First-principles data

crystal, space group, method, formation enthalpy [eV atom⁻¹]
MoPd3Rh5, Imm2, GGA-PBEsol, -0.08
CRu6Ti2, Fm-3m, PET-MAD-S 1.6 (machine-learned potential), -0.30
Ag12BiSbSn2, I4/mmm, GGA-PBEsol, 0.00
Cl6Cs2KV, Fm-3m, r2SCAN meta-GGA, -2.04